DFT results

With transition-state theory on HSE06-D3(BJ)//r²SCAN+rVV10, we obtain for the reaction N-Hf(C5H5)(NMe2)2* + NH3 → N-Hf(C5H5)(NH2)(NMe2)* + HNMe2 (co-reactant's ligand exchange; following N-H* + HfCp(NMe2)3 → N-Hf(C5H5)(NMe2)2* + HNMe2; the grafted Hf is bonded to one NH of the surface) on β-Si3N4(0001), surface coverage 6.0 NH2 nm⁻² and 6.0 NH nm⁻² (A = 1.50 nm² per surface cell) (remark: r2SCAN+rVV10 missed its lab check on barriers) a common logarithm of the barrier-crossing frequency per free site, in s⁻¹, from the gas at 1 Torr and 100 °C of -3.7, a common logarithm of the barrier-crossing frequency per free site, in s⁻¹, from the gas at 1 Torr and 200 °C of -2.5, a common logarithm of the barrier-crossing frequency per free site, in s⁻¹, from the gas at 1 Torr and 300 °C of -1.7, a common logarithm of the barrier-crossing frequency per free site, in s⁻¹, from the gas at 1 Torr and 400 °C of -1.1, a log₁₀ of the first-order rate constant for reaction from the adsorbed state, in s⁻¹, at 100 °C of 2.0 and a log₁₀ of the first-order rate constant for reaction from the adsorbed state, in s⁻¹, at 200 °C of 4.0.

Calculations on the gas-phase reaction Cr(CO)5(CNMe) → Cr(CO)4(CNMe) + CO (CNMe: methyl isocyanide) with a collision-limit estimate on ωB97M(2)//PBE0-D3(BJ) (remark: not checked against measurements) yield a log10 of an upper bound on the high-pressure rate constant in s⁻¹ at 200 °C of -0.9, a log10 of an upper bound on the high-pressure rate constant in s⁻¹ at 300 °C of 2.7 and a log10 of an upper bound on the high-pressure rate constant in s⁻¹ at 400 °C of 5.2.

Calculations on the process SiF(g) + e⁻ → Si(g) + F⁺(g) + 2e⁻ with B2GP-PLYP-D3(BJ)//ωB97X-D3(BJ) (remark: not checked against measurements) yield a minimum energy thermochemically required for the reaction at 0 K of 23.40 eV.

With rev-vdW-DF2//r²SCAN+rVV10, we obtain for the reaction HfCl3* + F* + SiCl4(g) → HfCl4* + SiFCl3(g) at a top Hf atom (originally bonded to 6 F) on amorphous HfF4 (1.39 nm² cell) (remark: not checked against measurements; a state may be metastable; one site of one small amorphous model) a ligand-uptake reaction energy of 0.25 eV.

With PBEsol ΔSCF on r²SCAN+rVV10 geometries, we obtain for a surface C atom (bonded to 3 H, and to F of the adsorbate; 1.4 Å below the adsorbate-free surface's top heavy atom) beside reacted XeF2 (split into Xe (with no bond to the surface), CH3F (with CH3 from the slab, with no bond to the surface) and F (on Si)) on CH3-functionalized a-SiO2 with 4.1 Si-CH3 sites per nm² (coverage 0.69 × 10¹⁴ cm⁻²) (remark: its lab check passed, but had no case like this; one small patch, and a learned potential made the glass; other products may be lower) a C 1s core ionization energy (relative to the vacuum level of the surface with no adsorbate, calibrated using one experimental peak) of 291.76 eV.

Calculations on a surface O atom (bonded to 2 Al, and to Si of the adsorbate; 0.2 Å above the adsorbate-free surface's top heavy atom) beside reacted Si2H6 (split into H5Si2 (on O) and H (on Al)) on bare (0001) surface of α-Al2O3 (coverage 0.73 × 10¹⁴ cm⁻²) with PBEsol ΔSCF on r²SCAN+rVV10 geometries (remark: its lab check passed, but had no case like this; other products may be lower) yield an O 1s core ionization energy (relative to the vacuum level of the surface with no adsorbate, calibrated using one experimental peak) of 537.22 eV and an O 1s binding energy shift relative to the substrate peak of 1.76 eV.

With PBE0-D3(BJ), we obtain for gaseous Y(acac)3 (acac: acetylacetonato) a dipole moment of 0.02 D, an energy of the highest occupied molecular orbital of -6.43 eV, a calculated HOMO–LUMO gap of 5.24 eV, an E_ZPVE of 884.5 kJ mol⁻¹, a standard molar entropy at 298 K of 742 J/(mol K) and a harmonic frequency of the strongest IR band of 1652 cm^-1.

Calculations on an Al-on-Zn substitution neighboring a Mg-on-Zn substitution in IGZO (space group P2/m) (Ga and Zn ordered in rows, charge +1, atom: Al with 5 O at 1.79 to 2.23 Å, part of the defect) with PBEsol ΔSCF on r²SCAN geometries (remark: such values missed their lab check, which had only other elements) yield an Al 2p core-level binding energy shift relative to substitutional Al on the Ga site in charge state 0 of 0.55 eV.

With r²SCAN + transition-state theory, we obtain for H interstitial in amorphous In-Zn-O (In:Zn = 1:5) (150-atom model no. 2) (remark: a learned potential made the glass; the activation energy is too high, to judge by measurements) an Arrhenius Ea of defect diffusivity D, charge +1, 100–400 °C of 1.19 eV and a log10 of the diffusion pre-exponential factor D0 in cm²/s, charge state +1, 100 to 400 °C of -1.5.

Calculations on 3-hexyne adsorbed on Si(100)-(2×1):H with one H per dimer atom (A = 1.18 nm² per cell) with transition-state theory on ωB97M-V//r²SCAN+rVV10 (remark: not checked against measurements) yield a log10 of the molecular desorption rate constant in s⁻¹ at 150 °C of 12.2 and a log10 of the molecular desorption rate constant in s⁻¹ at 250 °C of 13.0.

With r²SCAN+rVV10, we obtain for HfO2:La,Nb (3.12 and 3.12 cat%, respectively) in the monoclinic P21/c phase (no applied stress, one SQS realization with cell contents Hf30LaNbO64) a one third of the trace of the static dielectric tensor at fixed strain of 18.2, an ε_min^S (static, smallest principal value) of 14.8, a middle eigenvalue of the static dielectric tensor at fixed strain of 19.0 and a highest principal component of the static clamped-strain permittivity of 20.8.

With r²SCAN+rVV10, we obtain for a surface O atom (bonded to H and 2 Zr, and to Hf of the adsorbate; 0.1 Å above the adsorbate-free surface's top heavy atom) beside the adsorbed product of the step O-H* + HfCl4 → O-HfCl3* + HCl on hydroxylated m-ZrO2(001) at a bridging OH coverage of 7.5 nm⁻² (coverage 0.93 × 10¹⁴ cm⁻²) (remark: the product may have lower forms) a bonded O–H distance of 0.96 Å, a min. O-Zr bond distance of 2.24 Å, an O-Zr bond length (max) of 2.38 Å and a surface–adsorbate O–Hf bond length of 2.14 Å.

Calculations on the gas-phase oxidative addition Ir(C2H4)Cp + H2O → IrH(C2H4)Cp(OH) with transition-state theory with Eckart tunneling on ωB97M-V//ωB97X-D3(BJ) (remark: this method missed its lab check on rates; may be far slower at low pressure) yield a log10 of the per-collision reaction probability at 100 °C in the high-pressure limit of -5.8, a log10 of the per-collision reaction probability at 200 °C in the high-pressure limit of -5.6, a log10 of the per-collision reaction probability at 300 °C in the high-pressure limit of -5.4 and a log10 of the per-collision reaction probability at 400 °C in the high-pressure limit of -5.3.

With PBEsol + Boltzmann transport with a constant mean free path, we obtain for CdRuLa4 (space group F-43m) (crystal structure from r2SCAN) (remark: the same calculation in r2SCAN missed its lab check) an apparent Hall density at T = 295 K based on the magnitude of the average RH of 2.03 ×10²² cm⁻³ and a ratio of Hall mobility to mean free path (in nm) at 295 K of 0.731 cm²/Vs.

Calculations on the La adatom on the Si-terminated (112) surface of ThSi2-type LaSi2 (most stable termination, unreconstructed) with RPBE + transition-state theory with r²SCAN vibrations (remark: the same calculation in r2SCAN missed its lab check on pure metals' adatoms; uses lower magnetic states in which it wasn't relaxed; this ideal face wouldn't be stable in equilibrium) yield a log10 D of the defect itself, not weighted by its concentration, in cm²/s at 300 °C across [-110] of -11.1, a log10 of the mass-transfer surface diffusivity δs·Ds in cm^3/s across [-110] at 100 °C, stoichiometric composition of -61.5, a log10 of the mass-transfer surface diffusivity δs·Ds in cm^3/s across [-110] at 300 °C, stoichiometric composition of -43.1 and a log10 of the mass-transfer surface diffusivity δs·Ds in cm^3/s across [-110] at 400 °C, stoichiometric composition of -38.0.

With r²SCAN+rVV10, we obtain for GaCl3 adsorbed on hydroxylated bixbyite In2O3(111) with 3.4 × 10¹⁴ bridging OH per cm² (molecular adsorption, coverage 0.56 nm⁻²) a Q_Bader(adsorbate), net of -0.12 e and a change in vacuum level on adsorption of 0.72 eV.

With ωB97M-V//ωB97X-D3(BJ), we obtain for the gas-phase dissociative electron attachment e⁻ + Zr(NMe2)4 → Zr(NMe2)3⁻ + NMe2 (remark: not checked against measurements) a minimum energy thermochemically required for the reaction at 0 K of 3.71 eV.

With r²SCAN+rVV10//rev-vdW-DF2, we obtain for the reaction CoCl2* + Al* → AlCl* + CoCl* on Al/Co-terminated CoAl(110) (remark: this method puts whole depositions too far uphill; the energy of spin polarization is rev-vdW-DF2's; the program warned about an electronic state; the slab's lower magnetic state isn't used) a reaction energy relative to isolated adsorbed species, without coadsorbate interactions of -0.93 eV.

With RPBE, we obtain for a single Ru adatom at a B step (with a triangular microfacet), with In in every third site of its edge, of Ru(0001) (remark: the adatom is metastable, as it's lower once it enters or rearranges the surface; functionals disagree on its spin; the added element's arrangement is assumed) an adsorption energy difference between the foot of the step and the terrace (step minus terrace, negative if the step is favored) of -0.411 eV.

With r²SCAN+rVV10, we obtain for Al0.75Sc0.25N (wurtzite), Hf content 6.25% of cation sites, compensating cation vacancies 2.08% of cation sites (film orientation (0001), +1% biaxial strain, Al32Sc12Hf3N48 simulation cell, one quasi-random structure) (remark: this method missed its lab check) a piezoelectric coupling coefficient kt^2 of 24.2 %.

Calculations on an F atom (bonded to 3 Mo of the surface; one of 2 alike) of reacted hexafluorobutadiene (split into C4F4 (on Mo) and 2 × F (on Mo)) on clean (110) surface of molybdenum (coverage 0.89 × 10¹⁴ cm⁻²) with PBEsol ΔSCF on r²SCAN+rVV10 geometries (remark: not checked against measurements; other products may be lower) yield a F 1s core-electron binding energy (CEBE) shift vs. isolated C4F6 (F attached to C, 1.35 Å from the adjacent heavy atom), with the work function of the surface without adsorbate added of -4.29 eV.

With harmonic transition-state theory on r²SCAN+rVV10//rev-vdW-DF2, we obtain for the reaction Ni(CH2CHCH)(Cp)* → Ni(Cp)* + CH2CHCH* on Si-terminated NiSi2(111) (remark: the same calculation in rev-vdW-DF2 missed its lab check on barriers; DFT didn't follow the whole path) a log10(kf/s⁻¹) at 200 °C of 10.6, a log10(kf/s⁻¹) at 300 °C of 11.0, a log10(kf/s⁻¹) at 400 °C of 11.3 and a log10(k_rev/s⁻¹) at 300 °C, per site at unit coverages of 5.3.

With ωB97M-V with measured sublimation enthalpies and rev-vdW-DF2's formation energy of the solid, we obtain for the reaction MoF6(g) + 7 SiH3Cl(g) → MoSi2(s) + 3/2 SiF4(g) + 7/2 SiCl2(g) + 21/2 H2(g) (remark: this method missed its lab check) a ΔH_rxn(298 K) of -5.56 eV.

With r²SCAN+rVV10, we obtain for HfO2:Sc,Nb (12.5 and 12.5 cat%, respectively) in the monoclinic P21/c phase (no applied stress, one SQS realization with cell contents Hf24Sc4Nb4O64) (remark: not checked against measurements) an ε∞ (mean) of 4.81.